{"compound": "oxidative addition of SiH2Cl2 at the Ir centre of Ir(Me-amd)(CO) in the gas phase to yield Ir(Me-amd)(SiH2Cl)Cl(CO)", "system": "Me-amd: N,N'-dimethylacetamidinate", "method": "ωB97X-D3(BJ)", "q(Ir) (Hirshfeld, product) [e]": 0.18}
{"compound": "Ir(acac)(cod) + CH3OH → IrH(CH3O)(acac)(cod) (oxidative addition, gas phase)", "system": "acac: acetylacetonate, cod: 1,5-cyclooctadiene", "method": "ωB97X-D3(BJ)", "remark": "a species has a lower, rearranged form", "q(Ir) (Hirshfeld, product) [e]": 0.35}
{"compound": "the gas-phase oxidative addition IrH(PF3)3 + Si2H6 → IrH(SiH3)2(PF3)3", "method": "ωB97X-D3(BJ)", "q(Ir) (Hirshfeld, product) [e]": -0.20}